Q: What does HSE give for Sn incorporated on the Al sublattice (next to 4 Pt) in Pt2CuAl3 [P-4m2] (1 out of 12)?
A: The average DOS within approximately ±0.4 eV of the Fermi level is 0.327 states/eV per atom.

Task: estimate the r²SCAN result for the (110) surface of W2Mo3 [I4/mmm] (thickness t = 6.7 Å).
Answer: surface formation energy 3.32 J/m2

Q: What does HSE give for the (11-20) surface of MgCd2STe2 [P3m1] (thickness t = 11.0 Å)?
A: The IP is 6.04 eV.

Q: What does r2SCAN+D4 give for stage-2 lithiated graphite (LiC12) (remark: doubtful: it includes the strain energy of another functional's geometry)?
A: The formation energy from the elements is -0.10 eV atom⁻¹.

Q: What does DFT-LDA give for the neutral Ti vacancy in YTiNO2 [I212121] (relative to the pure elements, supercell of 40 atoms) (remark: doubtful: it includes the strain energy of another functional's geometry)?
A: The formation enthalpy is 8.37 eV.

Task: estimate the r²SCAN result for the neutral Al vacancy in YAlGe [I4/mmm] (30-atom simulation cell).
Answer: average outward movement of the atoms coordinating the defect site -0.034 Å and greatest distance moved by any host atom 0.088 Å

Q: What does GGA-PBEsol give for TiPtS4 [I41md]?
A: The formation energy from the elements is -0.66 eV atom⁻¹.

Task: estimate the DFT-LDA result for a neutral interstitial C atom in SrAg2Zn [R-3m] (32-atom simulation cell).
Answer: average DOS within approximately ±0.4 eV of the Fermi level 0.434 states/eV per atom

Q: What does r²SCAN give for Sb incorporated on the Si sublattice in BaIr4Si4 [I4/m] (1 out of 12)?
A: The lattice parameter along the a axis is 8.859 Å, the lattice constant c is 4.159 Å, the average distance from the dopant site to its 6 nearest neighbors is 2.607 Å and the atomic volume change ΔΩ/Ω0 is 2.849 %.

Task: estimate the HSE result for Zn incorporated on the Ga sublattice in Mg5GaSn [P4/mmm] (1 out of 8) (remark: doubtful: it includes the strain energy of another functional's geometry).
Answer: substitutional energy 0.35 eV

Q: What does r²SCAN give for Rh3In [Pmmn]?
A: The lattice parameter along the a axis is 4.543 Å, the unit-cell parameter b is 5.593 Å, the lattice constant c is 4.759 Å, the volumetric mass density is 11.63 g cm⁻³, the average nearest-neighbour interatomic distance is 2.718 Å and the minimum interatomic distance is 2.706 Å.

Task: estimate the r²SCAN result for the (010) surface of Mg2CdZnS4 [Cm] (thickness t = 8.0 Å).
Answer: IP 6.57 eV

Q: What does GGA-PBEsol give for the (010) surface of HgZn2S3 [Fdd2] (thickness t = 11.7 Å)?
A: The IP is 5.87 eV.

Task: estimate the r²SCAN result for Ni substituting for Hf in cubic Hf3N4 [I-43d] (1 in 12) (remark: doubtful: the moment doesn't fit the electron count, so bands are partly filled on this k-mesh).
Answer: net magnetic moment of the simulation cell (spin only) 1.117 Bohr magnetons and maximum local spin moment 1.006 Bohr magnetons

Q: What does r2SCAN+D3(BJ) give for LaPtI [P-3m1]?
A: The conduction-band effective mass is 1.32 m0.

Task: estimate the r²SCAN result for Pd6InSb [P-6m2].
Answer: lattice parameter along the a axis 5.677 Å and lattice constant c 4.601 Å

Q: What does MACE-MPA-0 (machine-learned potential) give for Si substituting for Al in Ta3Ru4Al [P4/mmm] (1 in 4)?
A: The substitutional energy is 0.51 eV.

Task: estimate the HSE result for a neutral Zr vacancy (site 1 of 2) in Zr4NbN5 [R-3m] (30-atom cell, from the pure elements) (remark: doubtful: it includes the strain energy of another functional's geometry).
Answer: formation enthalpy 2.62 eV

Task: estimate the WC+SOC result for the (11-20) surface of HfTe [P-6m2] (5.5 Å film).
Answer: calculated energy gap 0.00 eV

Q: What does HSE give for B substituting for C (next to 6 Ti) in Ti2Mo2C3 [R-3m] (1 in 12)?
A: The average DOS within approximately ±0.4 eV of the Fermi level is 0.244 states/eV per atom.

Task: estimate the HSE result for Ge incorporated on the Sn sublattice (site 4 of 4) in SrMg2Sn4 [P-1] (1 out of 16).
Answer: average DOS within approximately ±0.4 eV of the Fermi level 0.314 states/eV per atom

Task: estimate the GGA-PBEsol result for Ta3Ru [P4/mmm].
Answer: reflectance at 589 nm 55.02 %, 589 nm refractive index 3.165 and 193 nm refractive index 1.454

Task: estimate the PBEsol+DMFT result for the (101) surface of Mg4FeRh5 [P4/mmm] (thickness t = 9.0 Å).
Answer: highest long-lived on-site d-electron moment in the paramagnetic (PM) phase 2.943 Bohr magnetons and largest instantaneous d-shell moment m_inst 3.083 Bohr magnetons

Task: estimate the GGA-PBEsol result for the (001) surface of ZrPtPd2 [Cmcm] (thickness t = 9.2 Å).
Answer: surface formation energy 1.82 J/m2

Q: What does r²SCAN give for Si incorporated on the Sb sublattice in Ca3SbBr3 [Pm-3m] (1 out of 4)?
A: The lattice parameter along the a axis is 6.067 Å, the average distance from the dopant site to its 6 nearest neighbors is 2.958 Å and the atomic volume change ΔΩ/Ω0 is -1.693 %.

Q: What does DFT-LDA give for a neutral Y vacancy (site 1 of 2) in Y6InTe5 [C2/m] (36-atom cell)?
A: The average DOS within approximately ±0.4 eV of the Fermi level is 0.393 states/eV per atom.

Q: What does GGA-PBEsol give for Na substituting for Ba in Ba2TlNbO6 [R-3] (1 in 8)?
A: The net magnetic moment of the simulation cell (spin only) is 0.997 Bohr magnetons and the maximum local spin moment is 0.079 Bohr magnetons.

Q: What does GGA-PBEsol give for the (11-20) surface of MgSc2Hf [R-3m] (thickness t = 11.1 Å)?
A: The average DOS within approximately ±0.2 eV of the Fermi level is 1.329 states/eV per atom.

Q: What does DFT-LDA give for Sr4In2N [I41/amd]?
A: The average DOS within approximately ±0.4 eV of the Fermi level is 0.470 states/eV per atom.

Task: estimate the SOGGA result for the (010) surface of InAl2As3 [Cc] (18.5 Å film).
Answer: IP 5.09 eV

Q: What does GGA-PBEsol give for ZrTa4C3 [P63/mmc]?
A: The average DOS within approximately ±0.4 eV of the Fermi level is 0.496 states/eV per atom.

Task: estimate the GGA-PBEsol result for Nb3Rh [Pm-3n].
Answer: average DOS within approximately ±0.4 eV of the Fermi level 0.911 states/eV per atom